Simulation summary

- hexagonal Ba3BO3P in P63/mmc, No. 194, p-type carriers: HSE06+SOC peak relaxation-time-normalized power factor at 900 K 51 ×10¹⁰ W/(m K² s)
- monoclinic ordered SnSe0.2S0.8 in C2/m, No. 12, p-type carriers: r2SCAN+SOC (remark: The undoped crystal's own electrons and holes change the coefficient by 10 μV/K or more up to 10¹⁹ per cm³ at 300 K, up to 10²⁰ at 600 K and up to 10²⁰ at 900 K, and the second set's often at heavier doping and lower temperature too. Those values, of which some even have their sign reversed, hang on the gap, and on giving electrons and holes the same relaxation time. r2SCAN usually makes a gap too narrow. HSE06 gives these bands a gap of 0.13 eV) maximum power factor divided by relaxation time at 900 K with a Seebeck coefficient magnitude of at least 100 μV/K 100 ×10¹⁰ W/(m K² s)
- hexagonal CuY3GeS7 in P63, No. 173, electrons in the conduction band: r2SCAN+SOC maximum power factor divided by relaxation time at 300 K with a Seebeck coefficient magnitude of at least 100 μV/K 13 ×10¹⁰ W/(m K² s)
- trigonal ordered MgTe0.8Se0.2 in P3m1, No. 156, p-type carriers: r2SCAN+SOC maximum power factor divided by relaxation time at 300 K with a Seebeck coefficient magnitude of at least 100 μV/K 1.2 ×10¹⁰ W/(m K² s), maximum power factor divided by relaxation time at 600 K with a Seebeck coefficient magnitude of at least 100 μV/K 11 ×10¹⁰ W/(m K² s)
- trigonal Bi2Ge2S5 in P-3m1, No. 164, electrons in the conduction band: r2SCAN+SOC (remark: The undoped crystal's own electrons and holes change the coefficient by 10 μV/K or more up to 10¹⁹ per cm³ at 600 K and up to 10²⁰ at 900 K, and the second set's often at heavier doping and lower temperature too. Those values, of which some even have their sign reversed, hang on the gap, and on giving electrons and holes the same relaxation time. r2SCAN usually makes a gap too narrow. HSE06 gives these bands a gap of 0.62 eV) peak relaxation-time-normalized power factor at 300 K 3.5 ×10¹⁰ W/(m K² s), peak relaxation-time-normalized power factor at 600 K 15 ×10¹⁰ W/(m K² s), peak relaxation-time-normalized power factor at 900 K 25 ×10¹⁰ W/(m K² s)
- trigonal Mo2WTe4Se2 in P3m1, No. 156, electrons in the conduction band: r2SCAN+SOC (remark: The undoped crystal's own electrons and holes change the coefficient by 10 μV/K or more up to 10¹⁸ per cm³ at 600 K and up to 10¹⁹ at 900 K, and the second set's often at heavier doping and lower temperature too. Those values hang on the gap, and on giving electrons and holes the same relaxation time. r2SCAN usually makes a gap too narrow. HSE06 gives these bands a gap of 0.71 eV) maximum power factor divided by relaxation time at 300 K with a Seebeck coefficient magnitude of at least 100 μV/K 5.0 ×10¹⁰ W/(m K² s), maximum power factor divided by relaxation time at 600 K with a Seebeck coefficient magnitude of at least 100 μV/K 9.6 ×10¹⁰ W/(m K² s), maximum power factor divided by relaxation time at 900 K with a Seebeck coefficient magnitude of at least 100 μV/K 16 ×10¹⁰ W/(m K² s)
- monoclinic Sb2AsS2 in C2/m, No. 12, p-type carriers: HSE06+SOC maximum power factor divided by relaxation time at 600 K with a Seebeck coefficient magnitude of at least 100 μV/K 6.6 ×10¹⁰ W/(m K² s)
- tetragonal BeZnTe2 in I-42d, No. 122, electrons in the conduction band: HSE06+SOC peak relaxation-time-normalized power factor at 300 K 13 ×10¹⁰ W/(m K² s), peak relaxation-time-normalized power factor at 600 K 52 ×10¹⁰ W/(m K² s), peak relaxation-time-normalized power factor at 900 K 100 ×10¹⁰ W/(m K² s)